DFT results

formula & space group & method & B_0 [GPa] \\
\hline
Sr₂ScV₂O₉ & P2₁/m & r2SCAN & 68 \\